According to HSE06 ΔSCF on r2SCAN geometries, a Ga atom (with a share of the trapped electrons; neighbours O at 1.82, 1.91 and 1.92 Å; nearest metal Zn at 2.34 Å; 4.51 Å from the defect) at interstitial H (charge -1; as a hydroxyl; nearest metals Ga at 2.4 Å, Zn at 2.5 Å, Ga at 2.5 Å, Zn at 2.7 Å and Zn at 2.8 Å) in amorphous InGaZnO4 (cooled at 3 K/ps) (remark: not checked against measurements; a learned potential made the glass; it may ionize in a larger cell; metals trap two of the electrons, and in HSE06 such forms are almost never as stable as charge +1; includes a lasting rearrangement of the glass; without the cell's charged background, about 0.2 eV higher per unit of positive charge) has a core-level Ga 2p binding-energy shift (relative to its element's mean in the defect-free film) of -1.18 eV.